Computed values

| Formula | Space group | System | Functional | Ionization potential (IP) [eV] |
|---|---|---|---|---|
| Hf2Zr2S5Se3 | Cm, No. 8 | sheet, 2-layer slab | PBE+D3(BJ) | 5.8 |